Calculated properties

Within rev-vdW-DF2//r2SCAN+rVV10, the reaction Ru(PhEt)(Et-chd) → Ru(PhEt)* + Et-chd (with further changes of bonds; Ru(PhEt)(Et-chd) = (1-ethyl-1,4-cyclohexadiene)(ethylbenzene)ruthenium) on TiN(111) ending in a complete oxygen layer at the would-be nitrogen sites, with every third O atom bonded to H (surface cell area 0.93 nm²) (remark: r2SCAN+rVV10 missed its lab check on barriers; crowded by its periodic images; from a constrained structure, not a true saddle) is found to have an energy barrier with respect to the adsorbed state of 1.33 eV.

The reaction MoCl5 → MoCl5* (between the inhibitors) at a full inhibitor layer of 1-octanethiol (bound by OctSH → C8H17S* + ½ H2; 6.1 per nm²), less one molecule per cell, on W(110) (clean surface) (surface cell area 1.48 nm²) was studied in rev-vdW-DF2//r2SCAN+rVV10 (remark: not checked against measurements; the adsorbed precursor is ionized, so this holds only at about one per cell; the inhibitors move aside, over an unknown barrier; the top may be a constrained point on the way into the layer), where its energy barrier with respect to the adsorbed state equals 0.80 eV.

Within optB88-vdW//r2SCAN+rVV10, the reaction Hf(NMe2)4 → Hf(NMe2)3* + NMe2* (Hf(NMe2)4 = tetrakis(dimethylamido)hafnium) on Ru(0001) slab carrying a complete H adlayer in the fcc hollows (surface cell area 1.01 nm²) (remark: r2SCAN+rVV10 missed its lab check on barriers; from a constrained structure, not a true saddle) is found to have an energy barrier with respect to the adsorbed state of 0.76 eV and an energy of the transition state with respect to the separated reactants of -0.43 eV.

Within RPBE//r2SCAN+rVV10, the reaction Ru(dmpd)2 → C14H21Ru* + H* (by C-H scission; Ru(dmpd)2 = bis(2,4-dimethylpentadienyl)ruthenium) on Pt(111) (clean surface) (surface cell area 1.07 nm²) (remark: r2SCAN+rVV10 missed its lab check on barriers; a higher saddle may lie on the way; its electronic state is in doubt; the adsorbed molecule has a nearly broken bond) is found to have an energy barrier with respect to the adsorbed state of 1.09 eV.

Within r2SCAN+rVV10, the reaction Mo(CO)6 → Mo(CO)5* + CO* (and then CO leaves to the gas) on Cu(100) with 0.5 ML Cl in fourfold hollows, c(2×2) (surface cell area 1.01 nm²) (remark: this method missed its lab check on barriers) is found to have an energy barrier with respect to the adsorbed state of 1.46 eV and an energy of the transition state with respect to the separated reactants of 1.05 eV.

Within r2SCAN+rVV10, the reaction Si-H* + MoOCl4 → Si-(MoOCl4·H)* on Si(100)-(2×1), with one NH2 and one H on each dimer, and every NH2 on the same side of the row (1.18 nm² cell) (remark: this method missed its lab check on barriers; an electron probably moves on adsorption) is found to have an energy barrier with respect to the adsorbed state of 1.04 eV.

Within RPBE//r2SCAN+rVV10, the reaction Mo(NtBu)2(NMe2)2 → Mo(NtBu)(NMe2)2* + NtBu* (Mo(NtBu)2(NMe2)2 = bis(tert-butylimido)bis(dimethylamido)molybdenum) on bare Co(0001) (1.47 nm² cell) (remark: r2SCAN+rVV10 missed its lab check on barriers; a higher saddle may lie on the way) is found to have an energy barrier with respect to the adsorbed state of 0.80 eV and an energy of the transition state with respect to the separated reactants of 2.02 eV.

The reaction C4H11O3Si* + H2 → Si(nBu)(OH)3 + H* at a full inhibitor layer of butyltrihydroxysilane (bound by Si(nBu)(OH)3 → SiC4H11O3* + H*; 2.8 per nm²) on methyl-functionalized amorphous SiO₂ (model of SiOCH) with 2.8 Si-CH₃/nm² and 1.4 OH/nm² (surface cell area 1.45 nm²) was studied in HSE06-D3(BJ)//r2SCAN+rVV10 (remark: r2SCAN+rVV10 missed its lab check on layers' densities and losses; one patch of a glass that a learned potential made; the slab may have a lower form), where its energy barrier with respect to the adsorbed state equals 2.63 eV, its energy of the transition state with respect to the separated reactants equals 2.52 eV, its E(adsorbed products) − E(separated reactants) equals 1.35 eV, its overall energy change of reaction from isolated reactants to isolated products equals 2.33 eV and its product desorption energy equals 0.97 eV.

Within ωB97M-V//r2SCAN+rVV10, the reaction [C4H9S]* + Y(MeCp)3 → MeCp* + [C4H9S]Y(MeCp)2 (Y(MeCp)3 = tris(methylcyclopentadienyl)yttrium) at a full inhibitor layer of butanethiol (bound by BuSH + OH* → C4H9S* + H2O; 3.3 per nm²) on amorphous HfO₂ with 6.7×10¹⁴ OH/cm² (surface cell area 1.19 nm²) (remark: not checked against measurements; crowded by its periodic images; from a constrained structure, not a true saddle; one patch of a glass that a learned potential made) is found to have an energy barrier with respect to the adsorbed state of 1.21 eV.

The reaction Ru(EtCp)2 → Ru(EtCp)* + EtCp* (Ru(EtCp)2 = bis(ethylcyclopentadienyl)ruthenium) at a full inhibitor layer of aniline (bound by aniline → C6H6N* + H*; 2.7 per nm²), less one molecule per cell, on bare amorphous Al₂O₃ surface (surface cell area 1.11 nm²) was studied in rev-vdW-DF2//r2SCAN+rVV10 (remark: not checked against measurements; an unconfirmed saddle; crowded by its periodic images; one patch of a glass that a learned potential made), where its energy barrier with respect to the adsorbed state equals 4.13 eV.

The reaction RuCp2 → Ru(C5H5)* + C5H5* (opening one of the surface's Si-N bonds; RuCp2 = bis(cyclopentadienyl)ruthenium) on amorphous Si3N4 with 4.3 F and 4.3 NH per nm² (1.16 nm² cell) was studied in rev-vdW-DF2//r2SCAN+rVV10 (remark: r2SCAN+rVV10 missed its lab check on barriers; a higher saddle may lie on the way; crowded by its periodic images; its edge-sharing tetrahedra may be unusually reactive; one patch of a glass that a learned potential made; the saddle covers only part of the step; the slab has a lower form), where its energy barrier with respect to the adsorbed state equals 2.84 eV and its energy of the transition state with respect to the separated reactants equals 2.26 eV.

The reaction Mo(CO)5* + H2 → Mo(CO)4(H2)* + CO on wurtzite CoO(0001) with 5.7 bridging OH per nm² (a model of cobalt's native oxide), carrying the product of Mo(CO)6 → Mo(CO)5* + CO (1.40 nm² cell) was studied in r2SCAN+rVV10 (remark: not checked against measurements; a lower path may exist; the ligand could probably leave far faster unaided), where its energy barrier with respect to the adsorbed state equals 0.72 eV and its energy of the transition state with respect to the separated reactants equals 0.59 eV.